Compound; Symmetry; System; Functional; Remark; Result
TiCaP2O8; C2/m, No. 12; +3.6% biaxial strain in the (100) plane; SevenNet-l3i5 (machine-learned potential); -; "energy relative to the unstrained cell 16.08 meV/atom; mean in-plane stress, positive in tension 5.236 GPa"
Hf2Te3OCl4; Cm, No. 8; -; GW (G0W0 from r2SCAN); -; calculated band gap 2.38 eV
V2NbSb; Ama2, No. 40; -; DFT-PBEsol; without LO-TO splitting; top optical phonon 275 cm⁻¹
ordered In0.25Al0.75As; Cmmm, No. 65; -; TASK; -; density of states within about 0.4 eV of the Fermi level 0.321 states/eV per atom
SnSrCs2GeS4; Cm, No. 8; -; hybrid DFT (HSE06); -; calculated smallest direct gap 1.795 eV
Te2O2SeS; Pm, No. 6; +2% biaxial strain in the (001) plane; HSE06+D3; doubtful: two programs disagree under rev-vdW-DF2; lattice constant a 4.503 Å
BiHfSrNaO6; F-43m, No. 216; -; WC; -; calculated band gap 1.10 eV
BaCu2P2; I4/mmm; +3.6% biaxial strain in the (100) plane; DFT (LDA); -; calculated band gap 0.00 eV